With r2SCAN+rVV10//rev-vdW-DF2, we obtain for the reaction SiH2Cl2* → SiHCl2* + H* on Si-terminated tetragonal WSi2(112) precovered with 18.5 W per nm² (1.24 nm² cell) (remark: the same calculation in rev-vdW-DF2 missed its lab check on clean surfaces' barriers; the layer is metastable; only an estimate, as no saddle converged; a reactant or product has no intact minimum; it binds differently on the clean surface; further bonds break past the saddle) a difference in gas-referenced transition-state energy between the covered and clean surfaces (covered − clean) of -4.17 eV. With optB88-vdW//rev-vdW-DF2, we obtain for the reaction Ru(dmbd)(CO)3* → Ru(dmbd)(CO)2* + CO* on Ru(10-15) precovered with 5.9 O per nm² (1.69 nm² cell, dmbd: 2,3-dimethylbutadiene) (remark: the same calculation in rev-vdW-DF2 missed its lab check on clean surfaces' barriers; the search may have missed a lower arrangement of the layer; the clean surface was searched harder than the layer; it binds differently on the clean surface) a difference in gas-referenced transition-state energy between the covered and clean surfaces (covered − clean) of 1.57 eV.